First-principles data

compound & symmetry & system & theory & remark & result & observed \\
\hline
SrCa$_{8}$Pd$_{6}$ & R$\bar{3}$ & neutral interstitial strontium, 30-atom supercell, referenced to the pure elements & SCAN & doubtful: it includes the strain energy of another functional's geometry & formation energy 0.4 eV & - \\
LaAu$_{6}$ & C2/c & (010) surface, t$_{film}$ = 7.8 Å & DFT-HSE06 & - & work function 4.0 eV & - \\
Ba$_{2}$SrZr$_{2}$PbO$_{9}$ & P$\bar{3}$m1 & - & DD-r2SCANH & - & theoretical band gap 5.3 eV & - \\
VFe$_{4}$Au & F$\bar{4}$3m & neutral iron vacancy, 24-atom supercell, referenced to the pure elements & MACE-MPA-0 (machine-learned potential) & - & formation energy 1.3 eV & - \\
K$_{3}$NO$_{3}$ & I4cm & chlorine substitutional on oxygen (6-fold site), 1 out of 12 & SevenNet-l3i5 (machine-learned potential) & - & substitution energy -1.6 eV & - \\
tetragonal SiS2 & I-42d & In substituting for Si, 1 in 16 & mBEEF & - & net spin moment of the cell 0.998 μB; largest spin moment on one atom 0.086 μB & - \\
cobalt distannide & I4/mcm & niobium substitutional on tin, 1 out of 16 & DFT (LDA) & - & density of states within about 0.4 eV of the Fermi level 0.615 states/eV per atom & - \\
ordered Cd$_{0.5}$Zn$_{0.5}$S$_{0.25}$Se$_{0.75}$ & P3m1 & bismuth substitutional on selenium (next to 4 Zn), 1 out of 12 & PBEsol+D3 & doubtful: the moment doesn't fit the electron count, so bands are partly filled on this k-mesh & net spin moment of the cell 0.556 μB; largest spin moment on one atom 0.114 μB & - \\
BTO & C222$_{1}$ & cesium substitutional on barium (site 1 of 2), 1 out of 6 & DFT-HSE06 & - & theoretical widest gap near the Fermi level 1.505 eV; theoretical gap between filled and empty levels 1.436 eV; net spin moment of the cell 1 μB; largest spin moment on one atom 0.676 μB & undoped BaTiO3 (tetragonal, P4mm): band gap = 3.3 eV \\
VTaCSe$_{2}$ & P3m1 & isolated sheet, 1L & r2SCAN+rVV10 & - & density of states within about 0.2 eV of the Fermi level 0.214 states/eV per atom & - \\
Ca$_{4}$CoNi$_{3}$O$_{4}$ & Fmmm & - & DFT-HSE06 & doubtful: it includes the strain energy of another functional's geometry & formation energy -1.5 eV/atom & - \\
Ba$_{5}$Sb$_{4}$ & Cmce & (001) surface, t$_{film}$ = 18.0 Å & r2SCAN+SOC & doubtful: it includes the strain energy of another functional's geometry & surface energy 0.4 J/m2 & - \\
Ba$_{2}$Au$_{2}$Al$_{6}$Si$_{3}$ & I4mm & iron substitutional on aluminum (next to 1 Al and 4 Au), 1 out of 12 & DFT-r2SCAN & - & lattice constant a 4.436 Å; lattice constant c 27.35 Å; mean distance from the doped site to its 5 nearest neighbours 2.663 Å; change in volume per atom -0.337 % & - \\
cuprite copper(I) oxide & - & (311) surface, t$_{film}$ = 7.6 Å & r2SCAN+D4 & - & electron affinity 5.2 eV & Cu2O (cuprite, Pn-3m): electron affinity = 3.1 eV (300 K, approximate value) \\
Zr$_{6}$CoRu$_{3}$Sn$_{6}$ & P$\bar{6}$ & - & DFT-PBEsol & - & formation energy -0.5 eV/atom & - \\
alpha-gadolinium sesquisulfide & - & selenium substitutional on sulfur (site 3 of 3), 1 out of 24 & DFT-HSE06 & - & theoretical widest gap near the Fermi level 1.091 eV; theoretical gap between filled and empty levels 1.091 eV; net spin moment of the cell 112 μB; largest spin moment on one atom 7.016 μB & undoped Gd2S3 (phase not stated): band gap = 2.55 eV \\